First-principles data

Within DFT-HSE06, InAlPAs (space group R3m) (+1% biaxial strain in the (0001) plane, other dimensions held) is found to have a calculated lowest direct bandgap of 1.943 eV. Within DFT-HSE06, SrTiO3 (space group P21/m) (+3% uniaxial strain along [001], other dimensions held) is found to have a calculated lowest direct bandgap of 5.858 eV. When unstrained SrTiO3 (cubic perovskite) is measured, the smallest direct gap is 3.75 eV (Γ-Γ). Within HSE06+D3(BJ), Ti2Sn3S7Se3 (space group P3m1) (+1.5% uniaxial strain along [11-20], other dimensions held) is found to have a calculated lowest direct bandgap of 0.881 eV, an E_strain of 2.477 meV/atom and a stress along the uniaxial loading direction (positive for tension) of 2.364 GPa. GaBP2 (space group P-4m2) (-0.8% uniaxial strain along [100]) was studied in evGW@r²SCAN, where its calculated lowest direct bandgap equals 1.665 eV. indium tantalate (space group Cmmm) was studied in HISS, where its calculated lowest direct bandgap equals 5.090 eV. Within DFT-HSE06, InGa2P2Sb (space group Imm2) is found to have a calculated lowest direct bandgap of 0.810 eV. Within DFT (LDA), SiGe (space group R-3m) (+3% biaxial strain in the (11-20) plane, other dimensions held) (remark: doubtful: the gap is so narrow that the bands may be crossed or inverted) is found to have a calculated lowest direct bandgap of 0.211 eV. Al2BP3 (space group P3m1) was studied in DD-PBE0, where its calculated lowest direct bandgap equals 1.920 eV. TiSn3S6Se2 (space group C2/m) was studied in evGW0@r²SCAN, where its calculated lowest direct bandgap equals 1.253 eV. Zr3S2Se4 (space group R3) was studied in B1WC, where its calculated lowest direct bandgap equals 1.981 eV. Within DFT-r2SCAN, InAl3P3As (space group P3m1) (on the lattice of InAl3P3Sb) is found to have a calculated lowest direct bandgap of 1.875 eV. Within TASK, ScInN2 (space group I4_1/amd) is found to have a calculated lowest direct bandgap of 2.622 eV.